Simulation summary

Within HSE06 on r2SCAN geometries, a vacant Al site at the Al-core 30° Shockley partial dislocation in AlAs (F-43m) (Burgers vector 1/6⟨112⟩, line along ⟨110⟩, glide plane (111), core structure: glide set, with its core atoms paired along the line, one defect per 16.1 Å of line) (remark: the same calculation in r2SCAN missed its lab check in Si; the core shifts or is rebuilt, so it depends on the defects' spacing; includes the potential of a charged line, which depends on the cell) is found to have a binding energy to the dislocation (positive if they attract, Fermi level 0.86 eV above the valence band) of 3.32 eV and a binding energy to the dislocation (positive if they attract, Fermi level 1.83 eV above the valence band) of 1.15 eV.